Calculated properties

Task: estimate the one-shot HSE06 on r2SCAN+rVV10 orbitals and geometries result for a substrate-free ZrO₂ film with a thickness of 5 cation layers, cut parallel to the (111) plane of the polar Pca21 crystal (polar axis: c, cell: 1x2 (92 Å²), adsorbates: OH⁻ (positive face) and H⁺ (negative face), pairs per cell: 1) (remark: this method missed its lab check; sensitive to the arrangement of H; the k-mesh can miss a band edge).
Answer: bulk-referenced IP on the positive side of the polarization 7.30 eV and bulk-based ionization potential (IP) of the negative polar face 8.04 eV

Task: estimate the r2SCAN+rVV10 result for an unsupported 6-cation-layer Hf₀.₅Zr₀.₅O₂ (-111) slab cleaved from the monoclinic P21/c phase (alternating Hf and Zr planes, 2×1 supercell, clean surfaces) (remark: not checked against measurements; the k-mesh can miss a band edge).
Answer: ionization energy averaged over both surfaces 6.83 eV, electron affinity referenced to the mean vacuum level of the two surfaces 2.88 eV and calculated VBM–CBM gap (counting any surface states) 3.94 eV